| formula | case | theory | remark | result |
|---|---|---|---|---|
| non-crystalline Si3N4 with 4.3 surface NH2 and 4.3 surface NH per square nanometer | reaction N-H* + HfCpCl3 → N-Hf(C5H5)Cl2* + HCl (HfCpCl3 = trichloro(cyclopentadienyl)hafnium) at a full inhibitor layer of acetic acid (bound by AcOH + NH2* → C2H3O2* + NH3; 4.3 per nm²), 10 Pa gas pressure, 1.16 nm² cell | transition-state theory on optB88-vdW//r²SCAN+rVV10 | not checked against measurements; its edge-sharing tetrahedra may be unusually reactive; one patch of a glass that a learned potential made; the slab has a lower form; with estimated vibrations | common logarithm of the forward reaction rate coefficient (per second, from the adsorbed state) at 250 °C -3.4 |
| OH-terminated amorphous HfO2 (6.7 OH nm⁻²) | reaction Ru(tmm)(CO)3 → Ru(tmm)(CO)2* + CO (Ru(tmm)(CO)3 = tricarbonyl(trimethylenemethane)ruthenium) at a full inhibitor layer of butylphosphonic acid (bound by BuPO3H2 + OH* → PC4H10O3* + H2O; 3.3 per nm²), less one molecule per cell,, 10 Pa gas pressure, 1.19 nm² cell | transition-state theory on HSE06-D3(BJ)//r²SCAN+rVV10 | not checked against measurements; an unconfirmed saddle; one patch of a glass that a learned potential made; with estimated vibrations | common logarithm of the forward reaction rate coefficient (per second, from the adsorbed state) at 250 °C -8.7 |
| clean W(110) | reaction [C5H7O2]* + Ta(NMe2)5 → NMe2* + [C5H7O2]Ta(NMe2)4* (Ta(NMe2)5 = pentakis(dimethylamido)tantalum) at a full inhibitor layer of acetylacetone (enol) (bound by Hacac → C5H7O2* + ½ H2; 2.7 per nm²), 10 Pa gas pressure, 1.48 nm² cell | transition-state theory on optB88-vdW//r²SCAN+rVV10 | not checked against measurements; from a constrained structure, not a true saddle; with estimated vibrations | common logarithm of the forward reaction rate coefficient (per second, from the adsorbed state) at 250 °C -43.2 |
| bare Ru(0001) | reaction [C6H6N]* + RuCpEt(CO)2 → [C6H6N]Ru(C5H5)Et(CO)* + CO (RuCpEt(CO)2 = dicarbonyl(cyclopentadienyl)(ethyl)ruthenium) at a full inhibitor layer of aniline (bound by aniline → C6H6N* + ½ H2; 1.9 per nm²), 1.57 nm² cell, gas at 10 Pa | transition-state theory on rev-vdW-DF2//r²SCAN+rVV10 | not checked against measurements; with estimated vibrations | common logarithm of the forward reaction rate coefficient (per second, from the adsorbed state) at 250 °C -9.4 |
| methylated amorphous SiO2 (a model of SiOCH), with 2.8 Si-CH3 and 1.4 OH per nm² | reaction MoOF4 → MoOF3* + F* (opening one of the surface's Si-O bonds), 1.45 nm² cell, gas at 10 Pa | transition-state theory on HSE06-D3(BJ)//r²SCAN+rVV10 | r2SCAN+rVV10 missed its lab check on sticking probabilities; a higher saddle may lie on the way; one patch of a glass that a learned potential made; the slab may have a lower form; with estimated vibrations | common logarithm of the forward reaction rate coefficient (per second, from the adsorbed state) at 250 °C 2.4 |
| bare tetragonal W2N(001), of the β-Mo2N type | reaction SiMe3(NMe2) → SiMe3* + NMe2* (SiMe3(NMe2) = (dimethylamino)trimethylsilane), 10 Pa gas pressure, 1.46 nm² cell | transition-state theory on rev-vdW-DF2//r²SCAN+rVV10 | this method missed its lab check on sticking probabilities; a lower path may exist; a structure isn't fully relaxed; its electronic state is in doubt; the slab has a lower form; with estimated vibrations | common logarithm of the forward reaction rate coefficient (per second, from the adsorbed state) at 250 °C 4.6 |
| Si(100)-(2×1):H with one H per dimer atom | reaction Si-H* + TiBr4 → Si-TiBr3* + HBr, 10 Pa gas pressure, 1.18 nm² cell | transition-state theory on optB88-vdW//r²SCAN+rVV10 | r2SCAN+rVV10 missed its lab check on sticking probabilities; with estimated vibrations | common logarithm of the forward reaction rate coefficient (per second, from the adsorbed state) at 250 °C -3.3 |
| amorphous WO3 slab with a surface OH density of 4.1 per nm², modeling the native oxide on tungsten | reaction BuPO3H2 → O2P(OH)Bu* + H* (by O-H scission; BuPO3H2 = butylphosphonic acid), 10 Pa gas pressure, 1.46 nm² cell | transition-state theory on ωB97M-V//r²SCAN+rVV10 | r2SCAN+rVV10 missed its lab check on sticking probabilities; a lower path may exist; one patch of a glass that a learned potential made; with estimated vibrations | common logarithm of the forward reaction rate coefficient (per second, from the adsorbed state) at 250 °C 6.8 |
| amorphous TiO2 with 4.1 OH per nm² | reaction O-[C5H13O2Si]* + Hf(NMe2)4 → O-Hf(NMe2)3* + [C5H13O2Si]NMe2* (Hf(NMe2)4 = tetrakis(dimethylamido)hafnium) at a full inhibitor layer of trimethoxy(propyl)silane (bound by Si(nPr)(OMe)3 + H* → SiC5H13O2* + CH4O; 2.0 per nm²), less one molecule per cell,, 1.46 nm² cell, gas at 10 Pa | transition-state theory on HSE06-D3(BJ)//r²SCAN+rVV10 | not checked against measurements; an unconfirmed saddle; one patch of a glass that a learned potential made; with estimated vibrations | common logarithm of the forward reaction rate coefficient (per second, from the adsorbed state) at 250 °C -5.6 |
| clean TiN(100) surface | reaction [C5H4N]* + MoO2Cl2 → Cl* + [C5H4N]MoO2Cl* at a full inhibitor layer of pyridine (bound by pyridine → C5H4N* + ½ H2; 4.5 per nm²), 10 Pa gas pressure, 1.78 nm² cell | transition-state theory on optB88-vdW//r²SCAN+rVV10 | not checked against measurements; from a constrained structure, not a true saddle; the adsorbed precursor is ionized, so this holds only at about one per cell; the top may be a constrained point on the way into the layer; with estimated vibrations | common logarithm of the forward reaction rate coefficient (per second, from the adsorbed state) at 400 °C -4.9 |
| clean Mo(110) | reaction [C6H17N2Si]* + MoO2(acac)2 → acac* + [C6H17N2Si]MoO2(acac)* (MoO2(acac)2 = bis(acetylacetonato)dioxomolybdenum) at a full inhibitor layer of bis(dimethylamino)dimethylsilane (bound by SiMe2(NMe2)2 → SiC6H17N2* + ½ H2; 2.0 per nm²), 10 Pa gas pressure, 1.54 nm² cell | transition-state theory on rev-vdW-DF2//r²SCAN+rVV10 | not checked against measurements; from a constrained structure, not a true saddle; the adsorbed precursor is ionized, so this holds only at about one per cell; with estimated vibrations | common logarithm of the forward reaction rate coefficient (per second, from the adsorbed state) at 250 °C -27.5 |
| hydroxylated monoclinic ZrO2 (-111) surface with a bridging OH density of 4.5 nm⁻² | reaction O-H* + Ru(tmm)(CO)3 → O-Ru(CO)3(tmm·H)* (Ru(tmm)(CO)3 = tricarbonyl(trimethylenemethane)ruthenium) at a full inhibitor layer of (dimethylamino)trimethylsilane (bound by SiMe3(NMe2) + H* → SiC3H9* + C2H7N; 3.0 per nm²), 10 Pa gas pressure, 1.33 nm² cell | transition-state theory on rev-vdW-DF2//r²SCAN+rVV10 | not checked against measurements; from a constrained structure, not a true saddle; with estimated vibrations | common logarithm of the forward reaction rate coefficient (per second, from the adsorbed state) at 250 °C -28.3 |